Calculated properties

[DFT (r2SCAN)] an SnS-type monolayer of SnSiSSe (Si and Se above, Sn and S below), relaxed from a polar start (remark: not checked against measurements; another form is lower than the polar one): lattice constant along the armchair axis = 4.800 Å, lattice constant along the zigzag axis = 3.701 Å, thickness between its outer atomic planes = 2.69 Å, polar displacement of the metals along the armchair axis = 0.687 Å, electrostatic potential step (vacuum above minus below) = -0.975 V